| crystal | space group | case | method | result |
|---|---|---|---|---|
| ZnSiAsP | Cc | (22-3) surface | DFT-r2SCAN | specific surface energy 0.9 J m-2 |
| Ti₂SnO₆ | P-31m | - | an optimally tuned hybrid with spin-orbit coupling | theoretical E_g 3.7 eV |